Simulation summary

According to HSE, Zn-site Be in ZnTe (1 in 16) has a theoretical width of the largest electronic gap close to EF of 2.279 eV and a theoretical E_gap (HOMO-LUMO) of 2.279 eV. Measurements on undoped ZnTe (F-43m) find a band gap of 2.2 eV (approximate).